DFT results

wurtzite ZnO [P6₃mc, hexagonal], pair made of gallium on the zinc site and a vacant zinc site (GaZn–VZn), charge 0, spin 1/2, about C1 symmetry, nucleus: Zn with 4 O at 1.92 to 2.01 Å, 2.01 Å from the atom with the most spin by HSE06 (remark: the isotropic part lacks core polarization) → isotropic ⁶⁷Zn hyperfine coupling a -17.5 MHz, axial ⁶⁷Zn hyperfine coupling b (A∥ = a + 2b) 2.19 MHz